Calculated properties

## orthorhombic Rb2Pu2O7 in Imma
r2SCAN+U results
heat of formation: -2.53 eV/atom

## cubic LaBe13 in Fm-3c
DFT (r2SCAN) results
color coordinate L*: 73
CIELAB red-green coordinate a*: 3
CIELAB b*: 0.00
CIELAB chroma C*: 3

## triclinic C16H16BClFeO3 in P-1
r2SCAN + spin-orbit coupling results
Eg (r2SCAN+SOC): 3.82 eV

## rhombohedral K8H3Cl4F in R-3m
r2SCAN+rVV10 results
heat of formation: -1.61 eV/atom

## SmRu4Sn6 in I-42m
DFT (r2SCAN) results
Sn 5p orbital occupancy per atom: 2.5
EF-referenced center of mass of the occupied Sn 5p partial DOS: -2.76 eV

## lithiophilite (LiMnPO4)
r2SCAN+U results
ΔE to next VB (same spin): 0.01 eV

## Nb2O3 in C2/c
DFT (r2SCAN) results
Nb 4d orbital occupancy per atom: 3.2
EF-referenced center of mass of the occupied Nb 4d partial DOS: -3.82 eV
O 2p orbital occupancy per atom: 4.9
EF-referenced center of mass of the occupied O 2p partial DOS: -5.80 eV

## triclinic C16H15N3O6 in P1
r2SCAN+rVV10 results
heat of formation: -0.27 eV/atom